DFT results

We ran hybrid DFT (HSE06) on F on O's site next to La on Hf's site in HfZrO4 (space group Pc) (an ordered alloy, in its lowest form at each charge) (remark: the supercell may bias an open shell's anisotropy; its two charges lie on unlike sites or axes; a charge isn't stable at this strain; not checked against measurements) and found that its ε(0/-1) − E_VBM at -2% biaxial (001) strain is 5.294 eV and its Fermi level above E_V at which the stable charge state changes between 0 and -1, at +1% strain under uniaxial stress along [100] is 5.303 eV.